First-principles data

With PET-OMat-S (machine-learned potential), we obtain for a neutral gallium-on-aluminum antisite (Ga_Al) (site 2 of 2) in Al4 Ga1 Ir5 (P4/mmm, No. 123) (40-atom cell, from the pure elements) a ΔE_f of 1.20 eV. Calculations on a neutral titanium-on-tantalum antisite (Ti_Ta) (site 2 of 3) in C3 Ta2 Ti1 (Pmmm, No. 47) (48-atom cell, from the pure elements) with PET-MAD-S 1.6 (machine-learned potential) yield a ΔE_f of -0.69 eV. Calculations on a neutral tantalum-site vacancy (V_Ta) in K3 O9 Sc1 Ta2 (P-3m1, No. 164) (30-atom cell, from the pure elements) with vdW-DF (remark: doubtful: it includes the strain energy of another functional's geometry) yield a ΔE_f of 18.46 eV. Calculations on a neutral N interstitial in Sc2Ag3 (I4/mmm) (25-atom cell, Sc-rich) with r2SCAN+D3(BJ)-ATM+SOC (remark: doubtful: it includes the strain energy of another functional's geometry) yield a ΔE_f of -1.89 eV. With MACE-MPA-0 (machine-learned potential), we obtain for a neutral In-on-Sn antisite in SnIn2GeP4 (Fmm2) (32-atom cell, from the pure elements) (remark: doubtful: it relaxed to a cell whose proportions differ from the given one's by over 8%) a ΔE_f of -0.36 eV. With SCAN+rVV10, we obtain for a neutral silicon-site vacancy (V_Si) (site 2 of 6) in Ge1 Si6 Sn3 (Cm, No. 8) (30-atom cell, from the pure elements) (remark: doubtful: it includes the strain energy of another functional's geometry) a ΔE_f of 1.66 eV. With r2SCAN+SOC, we obtain for a neutral interstitial helium atom (Heᵢ) in Hf1 P3 Y2 (P-3m1, No. 164) (24-atom cell, from the pure elements) (remark: doubtful: it includes the strain energy of another functional's geometry) a ΔE_f of 2.25 eV. With DFT-PBEsol, we obtain for a neutral tin-site vacancy (V_Sn) (site 2 of 2) in Cd3 O8 Sn2 Zn1 (Pm, No. 6) (28-atom cell, from the pure elements) a ΔE_f of 10.91 eV. With DFT-PBEsol, we obtain for a neutral sulfur-site vacancy (V_S) (next to 1 Cd and 3 Zn) in Cd2 S1 Se2 Zn1 (P3m1, No. 156) (36-atom cell, from the pure elements) a ΔE_f of 2.89 eV. With optB88-vdW, we obtain for a neutral bismuth self-interstitial (Biᵢ) in Bi1 Li1 Sr1 (Pnma, No. 62) (24-atom cell, from the pure elements) (remark: doubtful: it includes the strain energy of another functional's geometry) a ΔE_f of 2.42 eV. Calculations on a neutral scandium-site vacancy (V_Sc) (next to 5 Al, 7 Fe and 4 Sc) in Al1 Fe1 Sc1 (Amm2, No. 38) (36-atom cell, from the pure elements) with DFT-PBEsol yield a ΔE_f of 2.72 eV. Calculations on a neutral silicon-site vacancy (V_Si) in willemite-II silicon nitride (28-atom cell, N-rich) with WC (remark: doubtful: it includes the strain energy of another functional's geometry) yield a ΔE_f of 8.10 eV. Calculations on a neutral magnesium-on-zirconium antisite (Mg_Zr) (next to 1 Mg, 12 Ni and 3 Zr) in Mg1 Ni8 Zr3 (Cm, No. 8) (36-atom cell, from the pure elements) with DFT-r2SCAN yield a ΔE_f of 0.76 eV. Calculations on a neutral lanthanum-site vacancy (V_La) in La1 Mg1 Sn1 (P4/nmm, No. 129) (24-atom cell, from the pure elements) with DFT-PBEsol yield a ΔE_f of 2.35 eV. With DFT-r2SCAN, we obtain for a neutral gallium-on-indium antisite (Ga_In) (site 1 of 6) in Ga1 In6 P6 Sb1 (Cm, No. 8) (42-atom cell, from the pure elements) a ΔE_f of -0.08 eV. With DFT-PBEsol, we obtain for a neutral gold-site vacancy (V_Au) in Au1 La2 Rh2 (Cmmm, No. 65) (25-atom cell, from the pure elements) a ΔE_f of 2.01 eV. With r2SCAN+rVV10, we obtain for a neutral germanium-on-carbon antisite (Ge_C) (site 1 of 3) in C3 Ge8 Si5 (Cm, No. 8) (48-atom cell, from the pure elements) a ΔE_f of -1.80 eV. Calculations on a neutral copper-on-silver antisite (Cu_Ag) in Ag2 Cu1 Te4 V1 (P-42m, No. 111) (32-atom cell, from the pure elements) with DFT-r2SCAN yield a ΔE_f of -0.17 eV. With DFT-HSE06, we obtain for a neutral oxygen-site vacancy (V_O) (site 1 of 3) in melilite-type Sr₂MnSi₂O₇ (48-atom cell, from the pure elements) (remark: doubtful: it includes the strain energy of another functional's geometry) a ΔE_f of 5.57 eV. Calculations on a neutral selenium-site vacancy (V_Se) (site 5 of 9) in Hf4 S1 Se9 Ta1 (P1, No. 1) (30-atom cell, from the pure elements) with DFT-r2SCAN (remark: doubtful: it includes the strain energy of another functional's geometry) yield a ΔE_f of 3.25 eV. Calculations on a neutral titanium-on-ruthenium antisite (Ti_Ru) (site 2 of 2) in Ru2 Ti3 (P4/mmm, No. 123) (40-atom cell, Ru-rich) with DFT-r2SCAN yield a ΔE_f of 3.32 eV. With r2SCAN+rVV10, we obtain for a neutral lead self-interstitial (Pbᵢ) in Co1 Ir1 O6 Pb1 (P312, No. 149) (27-atom cell, from the pure elements) (remark: doubtful: it includes the strain energy of another functional's geometry) a ΔE_f of -0.35 eV. Calculations on a neutral silver-on-aluminum antisite (Ag_Al) in Ag6 Al1 Ga1 (P4/mmm, No. 123) (32-atom cell, from the pure elements) with DFT-HSE06 (remark: doubtful: it includes the strain energy of another functional's geometry) yield a ΔE_f of 0.08 eV. With DFT-PBEsol, we obtain for a neutral interstitial hydrogen atom (Hᵢ) in Hf3 Nb1 V8 (Cm, No. 8) (36-atom cell, from the pure elements) (remark: doubtful: it relaxed to a cell whose proportions differ from the given one's by over 8%) a ΔE_f of -0.92 eV. Calculations on a neutral chlorine-site vacancy (V_Cl) in Cl1 S1 Tl3 (C2/m, No. 12) (30-atom cell, from the pure elements) with r2SCAN+SOC (remark: doubtful: it includes the strain energy of another functional's geometry) yield a ΔE_f of 2.75 eV. Calculations on a neutral magnesium-on-calcium antisite (Mg_Ca) in Ca1 Mg2 Rh1 (Pnma, No. 62) (32-atom cell, from the pure elements) with r2SCAN+SOC (remark: doubtful: it includes the strain energy of another functional's geometry) yield a ΔE_f of 0.45 eV. Calculations on a neutral Rb vacancy in RbKBrI (P4/mmm) (32-atom cell, from the pure elements) with DFT-r2SCAN (remark: doubtful: it includes the strain energy of another functional's geometry) yield a ΔE_f of 5.10 eV. With DFT-r2SCAN, we obtain for a neutral tellurium-site vacancy (V_Te) (next to 2 Sn, 1 Te and 1 Ti) in S4 Sn3 Te4 Ti1 (C2/m, No. 12) (36-atom cell, from the pure elements) a ΔE_f of 0.47 eV. With PET-MAD-S 1.6 (machine-learned potential), we obtain for a neutral magnesium-site vacancy (V_Mg) in Au1 Cu2 Mg1 (P4/mmm, No. 123) (32-atom cell, from the pure elements) a ΔE_f of 1.68 eV. With DFT-PBEsol, we obtain for a neutral ruthenium-on-vanadium antisite (Ru_V) in Nb1 Ru2 V1 (P4/mmm, No. 123) (32-atom cell, from the pure elements) a ΔE_f of 1.89 eV. Calculations on a neutral titanium-on-hafnium antisite (Ti_Hf) (site 3 of 3) in Hf3 N5 Ti1 V1 (R3m, No. 160) (40-atom cell, from the pure elements) with DFT-r2SCAN (remark: doubtful: the cells may differ in a second way, such as a distortion that only some of them made, so their differences needn't come from the stated change) yield a ΔE_f of -0.33 eV. With DFT-r2SCAN, we obtain for a neutral barium-site vacancy (V_Ba) (12-fold site) in Ba3 O9 Sr1 Ta2 (P6₃/m, No. 176) (30-atom cell, from the pure elements) a ΔE_f of 9.51 eV.